Simulation summary

| compound | symmetry | method | result |
|---|---|---|---|
| V₄Ga₂CN | P-3m1, no. 164 | DFT (r2SCAN) | optical dielectric constant (real part, 633 nm) 10; imaginary part of the relative permittivity at 633 nm 20 |
| Sc₅Rh₄Pt | P4/mmm, no. 123 | DFT (r2SCAN) | position of the reflectivity dip 430 nm; dip reflectivity R_dip 27 % |
| RbZn₂AsH₂ | Cmcm, no. 63 | DFT (r2SCAN) | average Rb Bader charge 0.82 e; average Zn Bader charge 0.58 e; average As Bader charge -1.06 e; average H Bader charge -0.46 e |
| Ti3NiBi | P21/m | DFT (r2SCAN) | 44 component of the elastic stiffness tensor in Voigt notation 57.8 GPa; 55 component of the elastic stiffness tensor in Voigt notation 46.3 GPa; 66 component of the elastic stiffness tensor in Voigt notation 66.2 GPa; 15 component of the elastic stiffness tensor in Voigt notation 8.2 GPa; 25 component of the elastic stiffness tensor in Voigt notation 14.6 GPa; 35 component of the elastic stiffness tensor in Voigt notation -17.6 GPa |